Computed values

| crystal | symmetry | system | theory | remark | surface formation energy [J/m2] |
|---|---|---|---|---|---|
| monoclinic Cd1 Mg1 Te2 | C2/m | (010) face, 4.2 Å film | HSE06 | doubtful: it includes the strain energy of another functional's geometry | 0.24 |